HSE06+D3 predicts that rhombohedral PbSb2Te4 (space group R-3m, #166) has a net spin moment of 0.00 μB/atom.